Calculated properties

formula, symmetry, case, method, result
trigonal B5C36N5, P3m1, -, r²SCAN, density 2.18 g/cm³; energy above competing phases 4 meV/atom; cohesive energy 7.45 eV/atom; states at Fermi level 0.00 per eV per atom
hexagonal AgK2, P6/mmm, -, r²SCAN, density 2.72 g/cm³; energy above competing phases 220 meV/atom; cohesive energy 1.31 eV/atom; states at Fermi level 0.39 per eV per atom
monoclinic AsIn3S6, P21/m, -, r²SCAN+rVV10, density 4.59 g/cm³; cohesive energy 3.55 eV/atom
orthorhombic IrS3Sc, Pnma, -, r²SCAN+rVV10, density 6.46 g/cm³; energy above competing phases 134 meV/atom; cohesive energy 5.44 eV/atom
cubic Be3N4W, P-43m, -, r²SCAN, density 6.20 g/cm³; energy above competing phases 21 meV/atom; cohesive energy 5.77 eV/atom
monoclinic CaMg6O12V5, Cm, -, r²SCAN+U, density 4.39 g/cm³; energy above competing phases 35 meV/atom
monoclinic GeO3Ru, Cm, -, r²SCAN, density 7.32 g/cm³; energy above competing phases 54 meV/atom; cohesive energy 5.13 eV/atom; states at Fermi level 0.26 per eV per atom
MnIrBe2, Fm-3m, -, r²SCAN, density 10.30 g/cm³; energy above competing phases -22 meV/atom; cohesive energy 5.02 eV/atom; states at Fermi level 0.21 per eV per atom
hexagonal N5NbNiTi2, P-6m2, -, r²SCAN, density 5.27 g/cm³; energy above competing phases 309 meV/atom; cohesive energy 5.83 eV/atom; states at Fermi level 0.18 per eV per atom
tetragonal CdPbPt4Th4, P4/m, -, r²SCAN, density 13.85 g/cm³; cohesive energy 6.17 eV/atom; states at Fermi level 0.577 per eV per atom
orthorhombic FS2V, Cmcm, -, r²SCAN+rVV10, density 3.09 g/cm³; cohesive energy 4.54 eV/atom; states at Fermi level 0.025 per eV per atom
Fe2RuP4, Pmn21, -, r²SCAN+rVV10, density 6.33 g/cm³; cohesive energy 4.89 eV/atom; states at Fermi level 0.04 per eV per atom
BaTaNS2, P4mm, -, r²SCAN+rVV10, density 6.41 g/cm³; energy above competing phases 210 meV/atom; cohesive energy 5.86 eV/atom
orthorhombic Cr2Se5Sn, Pca21, -, r²SCAN+rVV10, density 5.75 g/cm³; energy above competing phases 15 meV/atom; cohesive energy 3.73 eV/atom
monoclinic Ca2O5Pd2, P21/m, -, r²SCAN, density 5.64 g/cm³; energy above competing phases 76 meV/atom; cohesive energy 4.70 eV/atom
rhombohedral GeMg3O5, R-3m, spin polarisation off, r²SCAN+U, density 4.18 g/cm³
orthorhombic NiO6Sb3, Cmmm, -, r²SCAN+U+rVV10, density 6.98 g/cm³; energy above competing phases 253 meV/atom; states at Fermi level 0.11 per eV per atom
TiTaO3, Pmn21, -, r²SCAN+U, density 8.13 g/cm³; energy above competing phases 68 meV/atom
orthorhombic MgO4Y2, Pnma, -, r²SCAN, density 5.25 g/cm³; energy above competing phases 155 meV/atom; cohesive energy 6.50 eV/atom
monoclinic GeMo9, C2/m, -, r²SCAN, density 10.04 g/cm³; energy above competing phases 47 meV/atom; cohesive energy 5.47 eV/atom; states at Fermi level 0.45 per eV per atom
Ba2ScCrN4, P-1, -, r²SCAN, density 5.10 g/cm³; energy above competing phases 111 meV/atom; cohesive energy 5.06 eV/atom
tetragonal AuCuGeSe3, P4/nmm, -, r²SCAN+rVV10, density 7.65 g/cm³; energy above competing phases 147 meV/atom; cohesive energy 3.45 eV/atom; states at Fermi level 0.34 per eV per atom
hexagonal FePdRe2, P-6m2, -, r²SCAN, density 15.88 g/cm³; energy above competing phases 219 meV/atom; cohesive energy 5.81 eV/atom; states at Fermi level 0.86 per eV per atom
In7Ge3, C2/m, -, r²SCAN, density 6.46 g/cm³; cohesive energy 2.82 eV/atom; states at Fermi level 0.32 per eV per atom
CoGe2S4, C2, -, r²SCAN, density 3.52 g/cm³; energy above competing phases 137 meV/atom; cohesive energy 3.77 eV/atom
Cu5MoO4, P-1, -, r²SCAN, density 7.00 g/cm³; energy above competing phases 119 meV/atom; cohesive energy 4.52 eV/atom; states at Fermi level 0.17 per eV per atom
trigonal CoGaGe2, P-3m1, -, r²SCAN, density 6.80 g/cm³; energy above competing phases 18 meV/atom; cohesive energy 3.92 eV/atom; states at Fermi level 0.38 per eV per atom
monoclinic Be3P4Sb2, P21/c, -, r²SCAN+rVV10, density 3.78 g/cm³; energy above competing phases 70 meV/atom; cohesive energy 3.72 eV/atom
rhombohedral H12Rh6Y, R-3, -, r²SCAN, density 7.89 g/cm³; energy above competing phases 19 meV/atom; cohesive energy 3.60 eV/atom; states at Fermi level 0.19 per eV per atom
hexagonal ScTa3, P63/mmc, -, r²SCAN, density 12.40 g/cm³; energy above competing phases 288 meV/atom; cohesive energy 6.69 eV/atom; states at Fermi level 0.90 per eV per atom
triclinic O7Ta2Zn2, P-1, -, r²SCAN, density 7.92 g/cm³; energy above competing phases 37 meV/atom; cohesive energy 6.04 eV/atom
monoclinic CrNbS2, Pc, -, r²SCAN+rVV10, density 5.44 g/cm³; energy above competing phases 152 meV/atom; cohesive energy 5.13 eV/atom